First-principles data

Crystal, Method, Remark, Reaction threshold energy from thermochemistry at 0 K [eV]
the gas-phase dissociative electron attachment e⁻ + TiCl3(OCH2CF3) → TiCl2(OCH2CF3) + Cl⁻, ωB97M-V//ωB97X-D3(BJ), not checked against measurements, 0.15